DFT results

When the (110) surface of Ti5Pt4Pd [P4/mmm] (7.9 Å film) is calculated with HSE06, the theoretical E_gap is 0.00 eV.